First-principles data

| compound | system | functional | remark | result |
|---|---|---|---|---|
| otherwise H-covered Si(001)-2×1 with rebonded SB steps | reaction BH3(g) → BH2* + H* (dissociative adsorption) at two neighbouring rebonded atoms at a step's foot (bare Ge and bare Ge), 4.73 nm² cell | r2SCAN+rVV10 | the saddle covers only a later part of the step | zero-point correction to the activation barrier, from the start of the path -0.02 eV; ΔE_ZPE of the TS with respect to the separated reactants 0.01 eV |
| β-phase Si3N4 (0001) surface functionalized with NH2 at 6.0 groups/nm² and NH at 6.0 groups/nm² | etch step (*N)2SiF2 + COF2(g) → (*N)SiF3 + *N(COF) (COF2 breaking the Si-N back bond; once the site has reacted with 1 HF; the site also has a dative bond to *NH2), 1.50 nm² surface cell | r2SCAN+rVV10 | - | ΔZPE‡ (relative to the adsorbed state) -0.04 eV; ΔE_ZPE of the transition state vs. separated reactants -0.01 eV; vibrational zero-point correction to ΔE_ads of the unreacted molecule 0.03 eV; ZPE correction to ΔE_rxn (product relative to separated reactants) 0.05 eV |
| Ge(100)-p(2×2) with tilted dimers and no adsorbates | reaction Hf(NMe2)4 → Hf(NMe2)3* + NMe2* (dissociative adsorption), 1.28 nm² surface cell | r2SCAN+rVV10 | - | ΔZPE‡ (transition state minus adsorbed state) -0.02 eV; ΔE_ZPE of the TS with respect to the separated reactants 0.04 eV; zero-point vibrational contribution to ΔE_ads in the pre-reaction state 0.06 eV; ZPE(product) − ZPE(separated reactants) 0.03 eV |
| hydroxylated α-cristobalite SiO2(101) with 4.9 single silanols per nm² | etch step (*NH)2(*O)SiF + HF(g) + HF(g) → (*NH)(*O)SiF2···*NH2 + HF(g) (HF adding across the Si-N back bond, with a second HF as the proton's relay; NH in place of two of the site's O neighbours), 1.63 nm² surface cell | r2SCAN+rVV10 | the saddle covers only a later part of the step | zero-point energy correction to the activation barrier, relative to the adsorbed state 0.07 eV; ZPVE correction to the saddle-point energy relative to isolated reactants 0.17 eV |
| Si(111) with every top Si atom bearing a single H | etch step (*Si)3SiH + H2O(g) + H2O(g) → (*Si)3Si(OH) + H2(g) + H2O(g) (H2O replacing H, with a second H2O as the proton's relay), 1.15 nm² surface cell | r2SCAN+rVV10 | - | zero-point energy correction to the activation barrier, relative to the adsorbed state -0.08 eV; ZPVE correction to the saddle-point energy relative to isolated reactants 0.06 eV; zero-point vibrational energy correction to the coadsorption energy of both reactants before reaction 0.14 eV; zero-point correction to ΔEr, non-interacting reactants to non-interacting products -0.14 eV |
| aminated monoclinic-phase HfO2(001) whose surface holds 3.8 bridging NH2 and 3.8 bridging OH per nm² | etch step *Hf + *OH + HF(g) + NH3(g) → *Hf-F + H2O(g) + NH3(g) (HF turning OH into H2O, with NH3 as the proton's relay), 1.06 nm² surface cell | r2SCAN+rVV10 | the surface is metastable, as it has a lower form | zero-point energy correction to the activation barrier, relative to the adsorbed state -0.07 eV; ZPVE correction to the saddle-point energy relative to isolated reactants 0.11 eV; zero-point vibrational energy correction to the coadsorption energy of both reactants before reaction 0.19 eV |
| hydrogen-covered 4H-SiC(0001) | reaction SiH4(g) + H* → SiH3* + H2(g) (exchange with a surface group; the molecule's Si atom gives one of its own H atoms to the leaving group, and takes the surface's) at a surface Si atom, 0.98 nm² surface cell | r2SCAN+rVV10 | the saddle covers only part of the step | ΔZPE‡ (transition state minus adsorbed state) -0.12 eV; ΔE_ZPE of the TS with respect to the separated reactants -0.10 eV |
| pristine Cu(111) surface | reaction MoOCl4 → MoOCl3* + Cl* (dissociative adsorption), 0.88 nm² surface cell | r2SCAN+rVV10 | the saddle covers only a later part of the step | zero-point correction to the activation barrier, from the start of the path 0.00 eV; ΔE_ZPE of the TS with respect to the separated reactants -0.02 eV |
| β2(2×4) reconstruction of otherwise bare GaAs(001) | reaction CH3* + H* → CH4(g) (recombinative desorption) at a threefold atom at the trench's edge and the dimer atom that it bears (Ga-CH3 and As-H), 2.55 nm² surface cell | r2SCAN+rVV10 | the surface rearranged as it relaxed | zero-point energy difference between transition state and initial state -0.09 eV; zero-point vibrational energy (ZPVE) correction to the reaction energy for forming the separated products 0.03 eV |
| H-terminated Ge(001)-(2×1) with a single Ga atom as the dimer partner of the first atom | reaction H* + H* → H2(g) (recombinative desorption) at neighbouring atoms of two dimers in one row (Ge-H and Ge-H), no hydrogen adsorbed on gallium, 2.56 nm^2 supercell | r2SCAN+rVV10 | - | zero-point energy difference between transition state and initial state -0.09 eV; zero-point vibrational energy (ZPVE) correction to the reaction energy for forming the separated products -0.13 eV |
| hydrogen-terminated Si(001)-2×1 surface with one tin atom just beneath the reaction site | reaction H* + H* → H2(g) (recombinative desorption) at neighbouring atoms of two dimers in one row (Si-H and Si-H), 2.36 nm² surface cell | r2SCAN+rVV10 | - | zero-point energy difference between transition state and initial state -0.10 eV; zero-point vibrational energy (ZPVE) correction to the reaction energy for forming the separated products -0.15 eV |
| otherwise adsorbate-free GaN(11-20) surface | reaction NH3(g) + C2H5* → NH2* + C2H6(g) (exchange with a surface group; the molecule's H atom bonds to the surface group's C atom, and the rest of the molecule stays on the surface) at a surface Ga atom, H on an adjacent N, 1.14 nm² surface cell | r2SCAN+rVV10 | - | ΔZPE‡ (transition state minus adsorbed state) -0.14 eV; ΔE_ZPE of the TS with respect to the separated reactants -0.02 eV; zero-point vibrational contribution to ΔE_ads in the pre-reaction state 0.11 eV; change in the reaction energy on including ZPE, for separated reactants going to separated products 0.05 eV |
| bare (100) surface of MgO | etch step Br2(g) → Br (on 1 Mg) + Br (on 1 O) (Br2 breaking its Br-Br bond), 1.41 nm² surface cell | r2SCAN+rVV10 | - | ΔZPE‡ (relative to the adsorbed state) -0.01 eV; ΔE_ZPE of the transition state vs. separated reactants 0.00 eV; vibrational zero-point correction to ΔE_ads of the unreacted molecule 0.01 eV |
| H-precovered Si(001)-(2×1), reaction site excepted, with one As atom as the nearest non-bonded top-layer neighbour of like type | reaction Si2H6(g) → SiH3* + SiH3* (dissociative adsorption) at the two atoms of one dimer (bare Si and bare Si), no hydrogen adsorbed on arsenic, 2.36 nm^2 supercell | r2SCAN+rVV10 | - | ΔZPE‡ (transition state minus adsorbed state) -0.07 eV; ΔE_ZPE of the TS with respect to the separated reactants -0.04 eV; zero-point vibrational contribution to ΔE_ads in the pre-reaction state 0.03 eV; ZPE(product) − ZPE(separated reactants) 0.05 eV |
| bare Co(0001) | reaction MoCl4* → MoCl3* + Cl* (further dissociation; following MoCl5 → MoCl4* + Cl*; the grafted Mo is bonded to seven Co of the surface), 0.84 nm² cell | r2SCAN+rVV10 | - | zero-point energy difference between transition state and initial state -0.01 eV; change in the calculated reaction energy on including ZPE -0.01 eV |
| hydroxylated anatase TiO2(001) (4.7 terminal OH nm⁻²) | reaction OH* + aniline → NHPh* + H2O (surface group's replacement), 1.28 nm² surface cell | r2SCAN+rVV10 | - | ΔZPE‡ (transition state minus adsorbed state) -0.13 eV; ΔE_ZPE of the TS with respect to the separated reactants -0.08 eV; zero-point vibrational contribution to ΔE_ads in the pre-reaction state 0.05 eV; change in the reaction energy on including ZPE, for separated reactants going to separated products -0.10 eV |
| bare InP(110) | etch step *In + *PH2 + HCl(g) → *In-Cl + PH3(g) (HCl turning PH2 into PH3; once the site has reacted with 2 HCl), 1.47 nm² cell | r2SCAN+rVV10 | the reference surface relaxed to a lower form | zero-point energy correction to the activation barrier, relative to the adsorbed state -0.03 eV; ZPVE correction to the saddle-point energy relative to isolated reactants 0.00 eV; change in zero-point energy on adsorption, before reaction 0.02 eV; zero-point correction to ΔEr, non-interacting reactants to non-interacting products 0.02 eV |
| H-terminated Ge(001)-(2×1) with a single Sn atom as the dimer partner of the first atom | reaction H* + H* → H2(g) (recombinative desorption) at neighbouring atoms of two dimers in one row (Ge-H and Ge-H), 2.56 nm² surface cell | r2SCAN+rVV10 | - | zero-point energy difference between transition state and initial state -0.09 eV; zero-point vibrational energy (ZPVE) correction to the reaction energy for forming the separated products -0.14 eV |
| fluorinated β-Ga2O3(010), with 11.6 F per nm² | ligand transfer F* + SiCl4 → Cl* + SiFCl3, which hands Cl to a top Ga atom (originally bonded to 3 F and 2 O), 1.37 nm² cell | r2SCAN+rVV10 | the surface is metastable, as it has a lower form | zero-point energy correction to the activation barrier, relative to the adsorbed state -0.01 eV; ZPVE correction to the saddle-point energy relative to isolated reactants 0.02 eV; change in zero-point energy on adsorption, before reaction 0.03 eV |
| (111) surface of platinum carrying 3.7 F per nm² on the terrace | etch step *PtF4 + *F → PtF5(g) (the Pt is an adatom, and takes F from the terrace), 1.07 nm² surface cell | r2SCAN+rVV10 | its electronic state is in doubt; other bonds change too | ΔZPE‡ 0.00 eV |